First-principles data

Ru (0001), bare, reaction [C6H17N2Si]* + Ru(tmm)(CO)3 → [C6H17N2Si]Ru(tmm)(CO)2* + CO (Ru(tmm)(CO)3 = tricarbonyl(trimethylenemethane)ruthenium) at a full inhibitor layer of bis(dimethylamino)dimethylsilane (bound by SiMe2(NMe2)2 → SiC6H17N2* + ½ H2; 1.9 per nm²), lateral cell area: 1.57 nm² | r²SCAN+rVV10 (remark: an unconfirmed saddle) | reacting Ru···N separation at the transition state: 2.90 Å | reacting Ru···C separation at the transition state: 2.66 Å
tetragonal (P42/nmc) ZrO<sub>2</sub> co-doped with 3.12 at.% Gd and 3.12 at.% Nb (cation basis), relaxed lattice parameters and positions (zero stress), one Zr<sub>30</sub>GdNbO<sub>64</sub> SQS, no configurational averaging | PBEsol (remark: not checked against measurements) | smallest of the three pseudocubic lattice parameters: 5.075 Å | intermediate-length cell edge in the pseudocubic setting: 5.081 Å | maximum pseudocubic lattice parameter: 5.187 Å
Ge substitutional at the Sn site of freestanding single-layer 1T-SnS<sub>2</sub> | dielectric-dependent range-separated hybrid r²SCAN (remark: the defect holds the carrier little better than the perfect sheet does; one charge is never the lowest in HSE06 (negative U); such values missed their lab check) | (+/0) defect level above the top of the valence band: 0.40 eV | (+/0) defect level below the bottom of the conduction band: 3.19 eV | CTL (+1/0) w.r.t. vacuum: -7.63 eV
gas-phase TiF<sub>2</sub>(NH<sub>3</sub>) fragmenting into TiF(NH<sub>3</sub>) and atomic fluorine | CCSD(T)//ωB97X-D3(BJ) (remark: not checked against measurements; a ground state's spin is unsure) | dissociation energy at 0 K: 6.89 eV
Lu<sub>3</sub>Ge<sub>4</sub> in Cmcm, No. 63, r2SCAN-optimized geometry with lattice parameters a < b < c | r²SCAN + SOC + Boltzmann transport with a constant mean free path (remark: the same calculation in r2SCAN missed its lab check) | low-field ordinary Hall constant at 295 K for a field applied along the a direction (positive if hole-like): 1.50 ×10⁻¹⁰ m³/C | ordinary Hall coefficient R<sub>0</sub> at 295 K in a weak field parallel to b (negative for electron-like carriers): 10.5 ×10⁻¹⁰ m³/C | 295 K low-field ordinary Hall coefficient (B along c, electrons negative, holes positive): 6.07 ×10⁻¹⁰ m³/C | 295 K ordinary Hall coeff. (low field, avg. over directions, − for electrons, + for holes): 6.02 ×10⁻¹⁰ m³/C
amorphous Ga-Zn oxide (Ga:Zn = 1:1), Zn atom (neighbours O at 1.88, 1.98, 1.99 and 2.05 Å; nearest metal Zn at 2.83 Å; 4.65 Å from the defect) at an O vacancy (charge +1; the missing O was bonded to 1 Ga and 3 Zn; nearest metals Zn at 1.6 Å, Zn at 1.7 Å, Zn at 2.4 Å, Ga at 3.1 Å and Ga at 3.3 Å) | HSE06 on r²SCAN geometries (remark: not checked against measurements; a learned potential made the glass; the isotropic part lacks core polarization; this form is never the stable one in HSE06) | A<sub>iso</sub>(⁶⁷Zn): 9.1 MHz | smallest-magnitude principal value of the ⁶⁷Zn hyperfine tensor: 8.6 MHz | principal ⁶⁷Zn HFCC (middle in magnitude): 8.9 MHz | principal value of A(⁶⁷Zn) with the largest magnitude: 9.9 MHz
interstitial O in amorphous In-Ga-Zn oxide (In:Ga:Zn = 2:1:1), at a site where it rests at charge 0 as a peroxide ion, with O bonded to Ga at 2.05 Å, In at 2.49 Å, In at 2.60 Å, and O bonded to In at 2.15 Å, In at 2.21 Å | r²SCAN (remark: a learned potential made the glass; not checked against measurements, and a related check on crystals missed; one site in one model; includes a lasting rearrangement of the glass) | (0/2−) defect level above the top of the valence band: 0.60 eV
a-InGaZnO<sub>4</sub> cooled at a rate of 3 × 10¹² K/s, In atom (bonded to 5 O at 1.98 to 2.32 Å), pristine, quenched model 3 | LAK on r²SCAN geometries (remark: such values missed their lab check, which had only other elements; a learned potential made the glass) | QCC C_Q for In-115: -269 MHz